Calculated properties

At the GGA-PBEsol level, Al-doped monoclinic HfO2 (P21/c) with Al on 12.5% of cation sites and charge-compensating vacancies on 3.12% of O sites (σ = 0, single SQS configuration, Hf28Al4O62) shows a one third of the trace of the static dielectric tensor at fixed strain of 18.1, a lowest principal low-frequency permittivity at constant strain, electronic plus ionic of 14.9, a middle principal static relative permittivity at fixed strain of 19.3 and a largest principal static dielectric constant at fixed strain of 20.0.
At the r²SCAN level, N-substituted m-phase HfO2 (P21/c) with an anion-site N fraction of 3.12% and a compensating O-vacancy fraction of 1.56% (epitaxially matched to polar-phase (111) at 0% in-plane biaxial strain, oriented to minimize its own energy, Hf32O61N2 cell) (remark: not checked against measurements; the monoclinic phase is strongly distorted) shows a one third of the trace of the static dielectric tensor at fixed strain of 25.0, a clamped out-of-plane static permittivity, long axis ≈55° and twofold axis ≈55° from the film normal, normal within its acute angle of 22.1, a direction-averaged optical permittivity of 4.61, a lowest principal low-frequency permittivity at constant strain, electronic plus ionic of 15.9, a middle principal static relative permittivity at fixed strain of 23.9 and a largest principal static dielectric constant at fixed strain of 35.2.